Simulation summary

N8VW7 [P3m1], uniaxial [0001] strain of +1.5%
functional: AM05
density of electronic states g(E) within roughly 0.4 eV on either side of the Fermi level: 0.437 states/eV per atom

HfLi8O6 [R-3], ε_biax = +2.4% in the (0001) plane
functional: HSE06@PBE
calculated band-gap energy: 7.05 eV

I2Pb, two-dimensional (2D) nanosheet, +2% equibiaxial in-plane strain
functional: PBE0@PBE
valence band maximum below the vacuum level: 7.26 eV

MoSe2, sheet, -1.2% uniaxial strain in its plane, at right angles to a shortest lattice vector
functional: HSE03
calculated band-gap energy: 1.96 eV